Calculated properties

When electron self-trapping in CrVO4-type indium vanadate is calculated with r2SCAN, the E_ST is 0.50 eV, the energy level below the conduction band minimum is 1.41 eV, the strain energy of the distorted lattice is 0.91 eV and the hopping barrier is 0.28 eV.

When a self-localized hole in Sc₂GeTe₄ (space group C2/m) is calculated with r²SCAN+rVV10 (remark: no self-trapped carrier was found), the E_ST is 0.00 eV.

When electron self-trapping in Si₅O(PO₄)₆ (silicon oxide phosphate) (space group R3̄) is calculated with r2SCAN, the E_ST is 1.28 eV, the energy level below the conduction band minimum is 4.64 eV and the strain energy of the distorted lattice is 3.36 eV.

We ran r2SCAN on electron self-trapping in HgBeS₂ (space group Pna2₁) (remark: no self-trapped carrier was found) and found that its E_ST is 0.00 eV.

When electron self-trapping in T-yttrium tantalate is calculated with r2SCAN, the E_ST is 0.72 eV, the energy level below the conduction band minimum is 1.72 eV, the strain energy of the distorted lattice is 1.00 eV and the hopping barrier is 0.32 eV.

When electron self-trapping in Cu₄SiP₈ (space group I4₁/a) is calculated with r2SCAN (remark: no self-trapped carrier was found), the E_ST is 0.00 eV.

We ran r²SCAN+rVV10 on a self-trapped hole in CsAgHfTe3 (space group P21/m) (remark: no self-trapped carrier was found) and found that its E_ST is 0.00 eV.

When a self-localized hole in Ba₃Sc₄O₉ (space group R3̄m) is calculated with r2SCAN, the E_ST is 0.41 eV, the level position above the VBM is 1.73 eV and the strain energy of the distorted lattice is 1.32 eV.